First-principles data

- polar orthorhombic (Pca21) HfO2 with In on 6.25% of the cation sites and compensating vacancies on 1.56% of the O sites, (001) film at +2% biaxial strain, one quasi-random Hf30In2O63 cell, uniform polarization reversal with oxygen crossing the cation planes, through Pbcm: HSE06 on r²SCAN+rVV10 geometries computed band gap Eg (at the transition state) 4.8 eV
- perovskite BaZrO₃ with 2 Y substituting for Zr and 1 O vacancy per 8 formula units, Pmm2 symmetry, lowest in energy of the configurations tested, relaxed at zero stress: HSE06 on r²SCAN+rVV10 geometries (remark: not checked against measurements) computed band gap Eg 4.0 eV
- Mg-substituted polar orthorhombic HfO₂ with Mg on 6.25% of cation sites and 3.12% of the O sites vacant to compensate it, (001) film, -2% biaxial strain, Hf₃₀Mg₂O₆₂ SQS cell, homogeneous polarization switching via the tetragonal phase: HSE06 on r²SCAN+rVV10 geometries (remark: the tetragonal structure is distorted) computed band gap Eg (at the transition state) 5.8 eV
- planar-constrained layered hexagonal phase of Al₀.₆₇Sc₀.₃₃N with 2.08% of the cations replaced by Zn and 2.08% of the anions by O, fully relaxed, single Al₃₁Sc₁₆ZnN₄₇O SQS: HSE06 on r²SCAN+rVV10 geometries (remark: this method missed its lab check) computed band gap Eg (counting any defect levels) 2.8 eV
- NaCl-type Zn₀.₆₇Mg₀.₃₃O with Al on 4.17% of cation sites, compensated by 2.08% cation-site vacancies, fully relaxed, single Zn₂₉Mg₁₆Al₂O₄₈ SQS: HSE06 on r²SCAN+rVV10 geometries (remark: this method missed its lab check) computed band gap Eg (counting any defect levels) 3.7 eV
- B4 ZnO with 8.33% S occupancy of the anion site, Zn₄₈O₄₄S₄ cell at its equilibrium lattice parameters: DFT-PBEsol (remark: the same calculation in HSE06 missed its lab check) computed band gap Eg (counting any defect levels) 0.8 eV
- tetragonal (P42/nmc) HfO₂ co-doped with 6.25 at.% Ca and 12.5 at.% Nb (cation basis), fully relaxed, single Hf₂₆Nb₄Ca₂O₆₄ SQS: DFT-HSE06 (remark: not checked against measurements; the tetragonal cell is distorted, and is tetragonal only on average) computed band gap Eg (counting any defect levels) 4.9 eV
- wurtzite GaN with Lu on 33.3% of the cation sites, (0001) film at -2% biaxial strain, one quasi-random Ga32Lu16N48 cell, uniform polarization reversal through the layered hexagonal structure: HSE06 on r²SCAN+rVV10 geometries computed band gap Eg (at the transition state) 2.8 eV
- perovskite SrHfO3 with 2 Gd for Sr and 1 Sr vacancy in 8 formula units, lowest arrangement found, stress-free, space group Pm: HSE06 on r²SCAN+rVV10 geometries (remark: not checked against measurements; 4f levels left out) computed band gap Eg 5.9 eV
- an NbOI2-type monolayer of TaOBr2, relaxed from a polar start: r²SCAN+rVV10 (remark: not checked against measurements; it has no polar well) computed band gap Eg 1.2 eV
- α-PbO2-type TiO2 with 1 La for Ti and 1 V for Ti in 16 formula units, lowest arrangement found, stress-free, space group P1: HSE06 on r²SCAN+rVV10 geometries (remark: not checked against measurements; the α-PbO2-type cell is partly reconstructed; the α-PbO2-type cell's phonons weren't tested) computed band gap Eg 3.5 eV
- orthorhombic antipolar ZrO₂ (space group No. 61, Pbca) containing magnesium on 6.25% of its cation sites and charge-balancing oxygen vacancies on 3.12% of its O sites, in-plane cell vectors of the polar phase's (111) plane scaled by +2% biaxial strain, own orientation of lowest energy, one special quasi-random Zr₃₀Mg₂O₆₂ cell: HSE06 on r²SCAN+rVV10 geometries (remark: not checked against measurements) computed band gap Eg (counting any defect levels) 5.1 eV